Simulation summary

| crystal | space group | case | theory | remark | result |
|---|---|---|---|---|---|
| ScTaO₄ | Cmmm | on the lattice of AlTaO4 | DFT (r2SCAN) | - | mh* (harmonic average over directions) 1.778 m0 |
| Sc₂YInN₄ | Pmm2 | - | DFT-PBE | - | mh* (harmonic average over directions) 0.382 m0 |
| HgZnSiSe2S2 | P-4 | +3% biaxial strain in the (110) plane | PBE+D3(BJ) | - | mh* (harmonic average over directions) 0.608 m0 |
| AlZr2NbO8 | I-4 | -2% uniaxial strain along [001] | DFT-PBEsol | doubtful | mh* (harmonic average over directions) 1.598 m0 |
| Sc₆GaN₇ | R3̄m | - | optB86b-vdW | doubtful: the gap is so narrow that the bands may be inverted | mh* (harmonic average over directions) 0.588 m0 |
| ordered CdSe₀.₂Te₀.₈ | R3m | - | DFT-PBEsol | - | mh* (harmonic average over directions) 0.122 m0 |
| Sn₂GeSiO₈ | P2/m | - | PBE+D3(BJ) | - | mh* (harmonic average over directions) 1.488 m0 |
| YSc3InN5 | Cm | +1.2% uniaxial strain along [010] | DFT (LDA) | - | mh* (harmonic average over directions) 0.582 m0; strain-induced change in total energy 1.774 meV atom⁻¹; uniaxial stress σ (positive in tension) 4.185 GPa |
| Na2H3CO4F | P21/m | - | PBE+D3(BJ) | doubtful | mh* (harmonic average over directions) 5.653 m0 |
| cubic perovskite BaTiO₃ | - | - | DFT-PBEsol | doubtful | mh* (harmonic average over directions) 1.145 m0 |
| ordered Hf₀.₅Ti₀.₅O₂ | Pc | -0.75% uniaxial strain along [001] | DFT-PBEsol | - | mh* (harmonic average over directions) 1.189 m0; strain-induced change in total energy 0.656 meV atom⁻¹; uniaxial stress σ (positive in tension) -2.434 GPa |
| GaBAsSb | R3m | - | DFT-PBE | - | mh* (harmonic average over directions) 0.132 m0; VRH shear modulus G 55.35 GPa; E_Hill 133.0 GPa; C11 155.3 GPa; C12 35.36 GPa |